r2SCAN predicts that Tb4PdGa12 intermetallic in Im-3m, cubic has a volume of 18.5 Å³/atom. r2SCAN gives ZnSrAsF in P4/nmm, tetragonal a volume of 19.2 Å³/atom. r2SCAN+rVV10 predicts that spinel CdHo2S4 has a volume of 24.7 Å³/atom. r2SCAN gives Sc3O4Cl in Cmcm, orthorhombic a volume of 13.8 Å³/atom. r2SCAN predicts that CaRu2Ge2 in I4/mmm has a volume of 18.1 Å³/atom. r2SCAN+U gives NaVO2 in R-3m a volume of 10.4 Å³/atom. r2SCAN+rVV10 gives In3CuP2Te2 in P-4m2, tetragonal a volume of 27.6 Å³/atom. r2SCAN predicts that Ti3Co5 in Cmmm has a volume of 12.6 Å³/atom.